Compound & Space group & Functional & Result & measured \\
\hline
CsBaErO3 & Cmcm & r²SCAN shifted to the HSE06 gap & refractive index at 589 nm (along a) 1.87; refractive index at 589 nm (along b) 1.91; refractive index at 589 nm (along c) 1.87 & - \\
CsPaH2Br8 & P-1 & r²SCAN+rVV10 shifted to the HSE06 gap & refractive index at 589 nm (at 29° from a) 1.89; refractive index at 589 nm (at 27° from b) 1.90; refractive index at 589 nm (at 36° from c) 1.97 & - \\
Cs2PuAs2O6 & C2/m & r²SCAN+rVV10 shifted to the HSE06 gap & refractive index at 589 nm (perpendicular to the ab plane) 1.86; refractive index at 589 nm (along b) 2.07; refractive index at 589 nm (along a) 2.09 & - \\
Ba4Sb2SiS11 & Cmc21 & r²SCAN+rVV10 shifted to the HSE06 gap & refractive index at 589 nm (along a) 2.72; refractive index at 589 nm (along b) 2.71; refractive index at 589 nm (along c) 2.56 & - \\
TaFe$_{3}$Ra$_{3}$Si$_{2}$O$_{14}$ & P321 & r²SCAN+U shifted to the HSE06 gap & refractive index at 589 nm (across c) 1.89; refractive index at 589 nm (along c) 1.96 & - \\
SnBiTlS$_{3}$ & P2$_{1}$/m & r²SCAN+rVV10 shifted to the HSE06 gap & refractive index at 589 nm (at 23° from c) 4.35; refractive index at 589 nm (at 19° from a) 4.65; refractive index at 589 nm (along b) 4.89 & - \\
CeAgPa2O8 & F222 & r²SCAN shifted to the HSE06 gap & refractive index at 589 nm (along a) 4.18; refractive index at 589 nm (along b) 2.67; refractive index at 589 nm (along c) 2.74 & - \\
RbCuPuCl5 & C2/c & r²SCAN+rVV10 shifted to the HSE06 gap & refractive index at 589 nm (at 27° from c) 1.79; refractive index at 589 nm (at 48° from a) 1.85; refractive index at 589 nm (along b) 1.87 & - \\
NaSn(HPO4)F & Pnma & r²SCAN+rVV10 shifted to the HSE06 gap & refractive index at 589 nm (along a) 1.79; refractive index at 589 nm (along b) 1.78; refractive index at 589 nm (along c) 1.71 & - \\
Sn$_{3}$RaBr$_{8}$ & R$\bar{3}$m & r²SCAN+rVV10 shifted to the HSE06 gap & refractive index at 589 nm (across c) 2.34; refractive index at 589 nm (along c) 2.19 & - \\
C9H12N2O4 & Cc & r²SCAN+rVV10 shifted to the HSE06 gap & refractive index at 589 nm (along a) 1.57; refractive index at 589 nm (along b) 1.61; refractive index at 589 nm (perpendicular to the ab plane) 1.66 & - \\
zavaritskite (bismuth oxide fluoride) & - & r²SCAN shifted to the HSE06 gap + spin-orbit coupling & refractive index at 589 nm (across c) 2.31; refractive index at 589 nm (along c) 2.18 & refractive index = 2.213 (zavaritskite, at 589 nm, in the basal plane), refractive index = 2.213 (zavaritskite, at 589 nm) \\
Nb$_{2}$CuLiO$_{6}$ & R3 & r²SCAN shifted to the HSE06 gap & refractive index at 589 nm (across c) 2.79; refractive index at 589 nm (along c) 2.55 & - \\
BaYAuTe2S & Cmcm & r²SCAN+rVV10 shifted to the HSE06 gap & refractive index at 589 nm (along a) 3.35; refractive index at 589 nm (along b) 3.42; refractive index at 589 nm (along c) 3.19 & - \\
tetragonal RaSnF4 & P4/nmm & r²SCAN+rVV10 shifted to the HSE06 gap & refractive index at 589 nm (across c) 1.84; refractive index at 589 nm (along c) 1.75 & - \\
CrInSbF$_{6}$ & P1 & r²SCAN+U+rVV10 shifted to the HSE06 gap & refractive index at 589 nm (at 44° from a) 1.81; refractive index at 589 nm (at 46° from b) 1.84; refractive index at 589 nm (at 34° from c) 1.94 & - \\
Pu$_{2}$LiNaS$_{4}$ & Cmcm & r²SCAN shifted to the HSE06 gap & refractive index at 589 nm (along a) 3.26; refractive index at 589 nm (along b) 2.55; refractive index at 589 nm (along c) 2.50 & - \\
NiAgCsCl$_{6}$ & P312 & r²SCAN+U+rVV10 shifted to the HSE06 gap & refractive index at 589 nm (across c) 2.56; refractive index at 589 nm (along c) 1.43 & - \\
Nb$_{3}$SBr$_{6}$Cl & P3m1 & r²SCAN+rVV10 shifted to the HSE06 gap & refractive index at 589 nm (across c) 2.49; refractive index at 589 nm (along c) 3.16 & - \\
C$_{14}$H$_{8}$N$_{6}$O$_{2}$ & P2$_{1}$/c & r²SCAN+rVV10 shifted to the HSE06 gap & refractive index at 589 nm (at 17° from a) 2.04; refractive index at 589 nm (along b) 2.20; refractive index at 589 nm (at 27° from c) 2.23 & - \\
C$_{18}$H$_{16}$N$_{4}$O & C2/c & r²SCAN+rVV10 shifted to the HSE06 gap & refractive index at 589 nm (at 54° from a) 1.71; refractive index at 589 nm (along b) 1.76; refractive index at 589 nm (at 31° from c) 2.31 & - \\
Fe$_{2}$BiYO$_{6}$ & R3 & r²SCAN+U shifted to the HSE06 gap & refractive index at 589 nm (across c) 2.49; refractive index at 589 nm (along c) 2.39 & - \\
LaAl$_{2}$CmO$_{6}$ & Imm2 & r²SCAN shifted to the HSE06 gap & refractive index at 589 nm (along a) 2.07; refractive index at 589 nm (along b) 2.05; refractive index at 589 nm (along c) 2.08 & - \\
ScBiTl$_{2}$S$_{4}$ & P2/m & r²SCAN+rVV10 shifted to the HSE06 gap & refractive index at 589 nm (along b) 3.73; refractive index at 589 nm (at 20° from a) 3.72; refractive index at 589 nm (at 37° from c) 3.94 & - \\